DFT results

rhombohedral GaAgTe$_{2}$ [R3m, no. 160], antimony-on-tellurium substitution (SbTe) (next to 1 Ag and 3 Ga), 1/14 substitution
functional: SevenNet-0 (machine-learned potential)
substitution energy: 0.36 eV

cubic Fe$_{9}$Se$_{7}$S [F-43m, no. 216]
functional: DFT-PBEsol
remark: doubtful
calculated band gap: 0.00 eV

hexagonal Zn$_{3}$CuAu$_{2}$Sc$_{3}$ [P-62m, no. 189], (10-10) slab, 6.1-Å-thick slab
functional: r2SCAN+SOC
work function: 3.51 eV

tetragonal Al$_{3}$ZnAg$_{4}$Ca$_{2}$ [P-4m2, no. 115], gold-on-silver substitution (AuAg) (site 3 of 3), 1/16 substitution
functional: PET-MAD-S 1.6 (machine-learned potential)
substitution energy: -1.19 eV

Mg2MnI4Br2 [C2/m]
functional: SevenNet-l3i5 (machine-learned potential)
remark: doubtful: it includes the strain energy of another functional's geometry
energy of mixing from Mg2MnI6 and Mg2MnBr6 in the P-31m structure: 7.275 meV/atom

tetragonal SnNi$_{6}$Se$_{2}$ [I4mm, no. 107]
functional: PBEsol+DMFT
calculated band gap: 0.00 eV

monoclinic InAgMgSeS$_{2}$ [Cm, no. 8]
functional: DFT (LDA)
remark: doubtful: it includes the strain energy of another functional's geometry
energy of mixing from MgAgInSe3 and MgAgInS3 in the Cm structure: 11.1 meV/atom

RbNaPtF6 [P312], neutral Na interstitial, 27-atom cell, from the pure elements
functional: DFT (r2SCAN)
formation energy: -2.01 eV

orthorhombic SnSi$_{5}$ [Cmc2$_{1}$, no. 36]
functional: r2SCAN+SOC
density of states within about 0.4 eV of the Fermi level: 0.046 states/eV per atom

monoclinic TiZrN [C2/m, no. 12]
functional: DFT (r2SCAN)
lattice constant a: 11.34 Å
lattice constant b: 3.148 Å
lattice constant c: 5.417 Å

orthorhombic RbC [Pnma, no. 62], (010) slab, 4.7-Å-thick slab
functional: DFT-PBEsol
calculated smallest direct gap: 2.308 eV

monoclinic HgCdSe$_{2}$ [Cm, no. 8], (010) slab, 6.5-Å-thick slab
functional: HISS
calculated band gap: 2.11 eV

hexagonal Hf$_{2}$GeN [P6$_{3}$/mmc, no. 194]
functional: DFT (r2SCAN)
volume: 15.2 Å³ per atom

tetragonal RhMnLaGe$_{2}$ [I-4m2, no. 119]
functional: PBEsol+DMFT
largest lasting moment of a d shell in the paramagnet: 2.874 μB
largest instantaneous moment of a d shell: 3.196 μB

orthorhombic Ga$_{6}$P$_{2}$As$_{3}$Sb [Pmm2, no. 25], magnesium-on-gallium substitution (MgGa) (site 1 of 4), 1/12 substitution
functional: DFT (r2SCAN)
calculated widest gap near the Fermi level: 0.368 eV
calculated gap between filled and empty levels: 0.000 eV

TaTi2Sn2Se10 [C2/m], sheet, 1 layer
functional: HSE06+D3(BJ)
work function: 5.44 eV